Computed values

r2SCAN+rVV10 predicts that monoclinic ordered W<sub>0.25</sub>Mo<sub>0.75</sub>S<sub>0.75</sub>Te<sub>1.25</sub> in Cm (shear strain of +2.4% between the [010] and [001] directions) has a hole effective mass (harmonic mean over directions) of 1.901 m_0, an elastic strain energy of 2.547 meV per atom and a tangential stress of 1.486 GPa. PBEsol predicts that trigonal Al<sub>2</sub>Zn in P-3m1 ((0001) biaxial strain, ε = -3%) (remark: doubtful: the k-mesh, or the interpolation on it, may be too coarse) has a lowest Γ-point phonon frequency excluding acoustic modes (imaginary reported as negative) of 94.76 cm^-1. SCAN predicts that cubic Mn in Im-3m has a net magnetization of 0.90 Bohr magnetons per atom. r2SCAN gives rhombohedral ordered In<sub>0.125</sub>Ga<sub>0.5</sub>Al<sub>0.375</sub>Sb in R3m an atomic volume of 29.9 Å³ per atom. BLYP predicts that TiSiO4 in F-43m (at 4 GPa) (remark: doubtful) has a hole effective mass (harmonic mean over directions) of 1.621 m_0. RPBE gives PtCu in P3m1 (+0.75% biaxial strain in the (0001) plane) a calculated E<sub>g</sub> of 0.00 eV. rev-vdW-DF2 predicts that trigonal Sn<sub>2</sub>Si<sub>4</sub>C<sub>3</sub>Ge<sub>3</sub> in P3m1 ((0001) biaxial strain, ε = +1.2%) has an atomic volume of 17.8 Å³ per atom. LDA predicts that monoclinic V<sub>3</sub>In<sub>3</sub>N<sub>8</sub> in Pm has a calculated lowest direct bandgap of 1.294 eV.